Calculations on a (10-10)-oriented surface of wurtzite boron phosphide (space group #186) (13.9 Å film) with RPBE (remark: doubtful: it includes the strain energy of another functional's geometry) yield a surface energy γ of 1.47 J/m².

With DFT-PBE, we obtain for a (100)-oriented surface of orthorhombic magnesium silicon nitride (8.0 Å film) a surface energy γ of 1.84 J/m².